Simulation summary

* first intermediate of Si-Si bond rupture in the silicon model cluster Si(OH)₃-SiH(SiH₃)₂ by F⁻ in water, 3 further explicit waters, etchant at 1 mol/L, associative path; at this point: adduct: ωB97M-V/SMD//B3LYP-D4 Wiberg index of the scissile Si–Si bond to the leaving group 0.83, charge of the central Si in Knizia's intrinsic atomic orbital scheme 1.60 e, charge of the departing Si atom in the intrinsic atomic orbital basis -0.10 e, bond order (Wiberg) of the new Si–F linkage 0.43
* (101)-oriented alpha-cristobalite SiO₂ with 4.9 Q3 Si-OH surface sites per nm², band of the O-H stretch of hydrogen-bonded OH bonded to Si (one mode per cell) at the reacting site before the step O-HfCl3* + H2Se → O-HfCl2(SeH)* + HCl (earlier: HfCl4 binds at O-H and loses Cl as HCl), 1.6 nm² per periodic cell: HSE06-D3(BJ) avg. bond length (stretching bonds) 0.966 angstrom
* interstitial In near the interface of amorphous Al2O3 on amorphous InGaZn4O7, 4.6 Å into the amorphous Al2O3 from interface 1, bonded to 5 O at charge +3, bonded to 1 Al + 3 O at charge +1: DFT (r2SCAN) (remark: one site in one model; includes a wider rearrangement of the stack; not converged with the cell's size; the same calculation in HSE06 missed its lab check) effective correlation energy U for defect charge q = +2 -1.22 eV
* NbC [Fm-3m, No. 225], vacancy-mediated Re diffusion, on the Nb sublattice, in a pair with one Nb vacancy: RPBE on r²SCAN geometries (remark: not checked against measurements; the ideal crystal is unstable in this method) solute–vacancy binding energy (positive = attractive) 0.30 eV
* cubic Sc2O3 [Ia-3], Na on Sc's site, on the 8a site with 6 O neighbours at a mean 2.12 Å: DFT (r2SCAN) QTAIM charge of the Na atom with the defect in the +2 charge state 0.86 e, QTAIM charge of the Na atom with the defect in the 0 charge state 0.87 e, QTAIM charge of the Na atom with the defect in the -2 charge state 0.86 e
* atomic B on the Al/Co-terminated CoAl(110) surface, 1.5 B atoms/nm², most stable site: rev-vdW-DF2 frequency ν of the softest of the three localized B modes with the host held fixed 377 cm-1, vibrational wavenumber of B in the frozen host (intermediate mode of three) 561 cm-1, B local vibrational mode (LVM) frequency, highest of three, host frozen 604 cm-1
* gas-phase dissociative ionization e⁻ + Te(NEt2)(OH) → Te(NEt2) + OH⁺ + 2 e⁻: CCSD(T)//ωB97X-D3(BJ) (remark: not checked against measurements) thermochemical reaction threshold ΔE(0 K) 15.70 eV
* antipolar orthorhombic (Pbca) HfO2 with Sr on 6.25% of the cation sites and Ta on 12.5% of the cation sites, stress-free, one quasi-random Hf26Ta4Sr2O64 cell: DFT (PBEsol) (remark: not checked against measurements) shortest lattice parameter of the pseudocubic cell 5.009 angstrom, intermediate pseudo-cubic cell parameter 5.065 angstrom, longest edge of the pseudocubic cell 5.234 angstrom